Task: estimate the r2SCAN meta-GGA result for Mo2IrB2 (space group Pnnm).
Answer: plasma frequency 3.41 eV, rms Fermi velocity 3.25 ×10⁵ m/s, resistivity times mean free path 15.1 ×10⁻¹⁶ Ω m², lowest plasma frequency 2.80 eV, highest plasma frequency 4.10 eV and resistivity times mean free path along best axis 11.5 ×10⁻¹⁶ Ω m²

Task: estimate the r2SCAN with spin–orbit coupling result for Ca2CrNbO6 (space group I4/m).
Answer: magnetic anisotropy constant -0.032 MJ/m³ and magnetic anisotropy energy -0.023 meV per magnetic atom

Q: What does r2SCAN+rVV10 give for Rb2CdZn2S4 (space group C2/m)?
A: The energy above hull is 15 meV/atom, the cohesive energy is 3.18 eV/atom and the density is 4.19 g/cm³.

Task: estimate the r2SCAN meta-GGA result for Nb3O (space group R-3c).
Answer: field gradient Vzz (Nb) 4.00 ×10²¹ V/m², field gradient's asymmetry (Nb) 0.15, quadrupole coupling size (Nb) 31.0 MHz, highest NQR line (Nb) 5.16 MHz and field gradient Vzz (O) 0.01 ×10²¹ V/m²

Task: estimate the r2SCAN shifted to the HSE06 gap result for CsAuF4 (space group Immm).
Answer: refractive index at 589 nm (along a) 1.51, refractive index at 589 nm (along b) 1.70 and refractive index at 589 nm (along c) 1.71

Task: estimate the r2SCAN+rVV10 result for Y5BiTe4 (space group Immm).
Answer: states at the Fermi level 0.52 per eV per atom

Task: estimate the r2SCAN with spin–orbit coupling result for NH4B6PO10(OH)4·H2O (space group P-1).
Answer: valence spin splitting 0.00 meV, valence spin splitting coefficient α 0.00 eV Å, conduction spin splitting 0.00 meV and conduction spin splitting coefficient α 0.00 eV Å

Task: estimate the r2SCAN meta-GGA result for RbGdMo2O8 (space group P-3m1).
Answer: net magnetic moment 0.6 μB per atom